Simulation summary

1. KLuCoO3 in Cmcm: r2SCAN+U electrons per atom (filled shells, K 3p) 6.0, band centre from the valence band top (filled shells, K 3p) -13.45 eV, electrons per atom (filled shells, Lu 5d) 1.3, band centre from the valence band top (filled shells, Lu 5d) -3.43 eV, electrons per atom (filled shells, Lu 4f) 14, band centre from the valence band top (filled shells, Lu 4f) -2.63 eV
2. Y2AgAu3Zn4 in P-4m2: r2SCAN states at Fermi level with spin-orbit coupling 0.46 per eV per atom
3. CsRbCuF4 in Cmcm: r2SCAN net magnetic moment 0.00 μB per atom
4. MgRhPd6 in P4/mmm: r2SCAN interband ε2 (0.5 eV) 82, interband ε2 (0.75 eV) 66, interband ε2 (1 eV) 59, interband ε2 (1.25 eV) 45, interband ε2 (1.5 eV) 32, interband ε2 (2 eV) 22